Relaxed structures from a DFT study of a free-standing 0.44 nm thick (100) film of OsSi (Pm-3m); 3 atomic layers, both faces Si-terminated

They can include metastable forms, forms that only their symmetry keeps from distorting, and reference structures, such as a clean host or a free molecule. Many lattices were held, and may come from another functional.

A film (1 Os and 2 Si atoms), relaxed in PBEsol:
3
Lattice="2.9396 0 0 0 2.9396 0 0 0 17.9" pbc="T T F"
Si 1.47 1.47 7.49
Os 0 0 8.95
Si 1.47 1.47 10.41

A film (1 Os and 2 Si atoms), relaxed in r2SCAN:
3
Lattice="2.9396 0 0 0 2.9396 0 0 0 17.9" pbc="T T F"
Si 1.47 1.47 7.498
Os 0 0 8.95
Si 1.47 1.47 10.402
